Computed values

[HSE06] O vacancy with added OH near the interface of SiO2 on Si(001) (model 2), z = 0.8 Å into Si, with z = 0 at interface 1 (remark: one site in one model; one charge is only metastable; a lower structure may be missing; this method missed its lab check): thermodynamic charge-state transition energy (+1/0) from the top of the silicon valence band = 1.31 eV, thermodynamic charge-state transition energy (+1/-1) from the top of the silicon valence band = 1.14 eV
[TASK] interstitial H near the interface of Si3N4 on Si(111), 1.3 Å into the amorphous Si3N4 from interface 2, bonded to 1 N at charge +1, bonded to 1 N at charge -1 (remark: one site in one model; its rebonding leaves an atom further out short of a bond; the H stays a proton, with its electrons on the stack's own atoms; the same calculation in HSE06 missed its lab check): thermodynamic charge-state transition energy (+1/0) from the top of the silicon valence band = 0.75 eV
[HSE06] near-interface H interstitial in Al2O3/Si(001), a-Al2O3, 0.8 Å from interface 2 (bottom Si(001) face against Al2O3), 1 O neighbours for q = +1, 1 Si neighbours for q = -1 (remark: one site in one model; its depth differs with its charge; this method missed its lab check): thermodynamic charge-state transition energy (+1/-1) from the top of the silicon valence band = 0.23 eV, E_CBM(Si) − ε(+1/-1) = 0.90 eV, ε(+1/-1) − E_VBM, a-Al2O3 = 3.60 eV, CTL (+1/-1) depth below the a-Al2O3 CBM = 1.84 eV
[HISS] an O vacancy with added F near the interface of Al-doped HfO2/SiO2 on Si(001), 0.5 Å into the amorphous SiO2 from interface 2, the first interface of SiO2 with HfO2 (remark: one site in one model; one charge is only metastable; the passivant doesn't stay bonded at the defect; the same calculation in HSE06 missed its lab check): thermodynamic charge-state transition energy (0/-1) from the top of the silicon valence band = -1.00 eV
[HSE06] a Si vacancy near the interface of HfO2 on Si(001), 1.7 Å into the Si from interface 1, the upper (001) face of Si against HfO2, at a site bonded to 4 Si (remark: one site in one model; one charge is only metastable; the defect moves or rebonds away from this site; includes a wider rearrangement of the stack; the carrier is trapped on other atoms nearby; not converged with the cell's size; this method missed its lab check): thermodynamic charge-state transition energy (0/-2) from the top of the silicon valence band = 1.44 eV, E_CBM(Si) − ε(0/-2) = -0.32 eV, ε(0/-2) − E_VBM, a-HfO2 = 3.63 eV, CTL (0/-2) depth below the a-HfO2 CBM = 1.92 eV
[HISS] near-interface Au_Si in the Si4O5N2/Si(001) system, z = 3.4 Å into Si, with z = 0 at interface 1 (remark: one site in one model): thermodynamic charge-state transition energy (+1/0) from the top of the silicon valence band = 0.20 eV, thermodynamic charge-state transition energy (0/-1) from the top of the silicon valence band = 0.70 eV
[r²SCAN] near-interface N_Si in the Si2N2O/Si(001) system, z = 3.9 Å into Si, with z = 0 at interface 1 (remark: one site in one model; the same calculation in HSE06 missed its lab check): thermodynamic charge-state transition energy (0/-1) from the top of the silicon valence band = 0.53 eV
[TASK] O vacancy near the interface of Hf0.5Zr0.5O2/SiO2 on Si(001), at 0.1 Å from interface 2 into a-Hf0.5Zr0.5O2 (first SiO2/a-Hf0.5Zr0.5O2 interface) (remark: one site in one model; one charge is only metastable; the glass itself may hold the carrier; the defect moves or rebonds away from this site; includes a wider rearrangement of the stack; a lower structure may be missing; the same calculation in HSE06 missed its lab check): thermodynamic charge-state transition energy (+2/+1) from the top of the silicon valence band = 1.06 eV, thermodynamic charge-state transition energy (+2/0) from the top of the silicon valence band = 1.28 eV